DFT results

DD-r2SCAN run on baddeleyite-type HfO₂, niobium-yttrium pair (Nb_Hf–Y_Hf), most stable geometry for each charge state (remark: the supercell may bias an open shell's anisotropy; not checked against measurements) finished: formation energy shift per percent of tensile biaxial (001) strain, q = +1, at E_F = E_V = -65 meV/%, strain derivative of the defect formation energy under uniaxial tension along [100], charge state +1, Fermi level at the VBM = -3 meV/%